DFT results

## transition state for gas-phase ligand exchange between TiH3Cl and SiH4 to give TiH4 and SiH3Cl, singlet PES
ωB97X-D3(BJ) results
length of the developing silicon–chlorine bond: 2.27 Å
forming-bond Si-Cl Mayer BO: 0.70

## product complex (PC) for the ligand exchange RuHCl(CO)3(g) + SiH4(g) → RuH2(CO)3(g) + SiH3Cl(g), spin multiplicity 1
ωB97X-D3(BJ) results
Si-Cl bond distance (bond that forms during the reaction): 2.10 Å
MBO(Si–Cl) for the bond formed during the reaction: 1.07

## transition state for gas-phase ligand exchange between RuCl4 and SiH2Cl2 to give RuHCl3 and SiHCl3, singlet PES
ωB97X-D3(BJ) results
length of the developing silicon–chlorine bond: 2.19 Å
forming-bond Si-Cl Mayer BO: 0.77

## gas-phase SiH2Cl2 activation by CoCl2 through oxidative addition to yield Co(SiH2Cl)Cl3
ωB97X-D3(BJ) results
remark: a species has a lower, rearranged form; a species is a high-lying sextet, not what would really form
r_Si–Cl (broken bond, product geometry): 3.61 Å
Mayer bond index for the cleaved Si-Cl bond in the product: 0.03
new Co–Si bond length in the product: 2.83 Å
product Mayer bond order for the newly created Co–Si bond: 0.32
new Co–Cl bond length in the product: 2.10 Å
product Mayer bond order for the newly created Co–Cl bond: 1.13

## transition state (TS) of Nb(CH3)3Cl2 + SiH3N(CH3)2 → Nb(N(CH3)2)(CH3)3Cl + SiH3Cl, a gas-phase ligand exchange, singlet PES
ωB97X-D3(BJ) results
length of the developing silicon–chlorine bond: 2.13 Å
forming-bond Si-Cl Mayer BO: 0.89

## activated complex of the gas-phase reaction in which Si2Cl6 silylates NiCl2 to yield Ni(SiCl3)Cl and SiCl4, on the S = 1 surface
ωB97X-D3(BJ) results
length of the developing silicon–chlorine bond: 2.17 Å
forming-bond Si-Cl Mayer BO: 0.89

## the transition state of the gas-phase ligand exchange TiCpCl3 + SiH3N(CH3)2 → Ti(N(CH3)2)CpCl2 + SiH3Cl, singlet path
ωB97X-D3(BJ) results
length of the developing silicon–chlorine bond: 2.11 Å
forming-bond Si-Cl Mayer BO: 0.93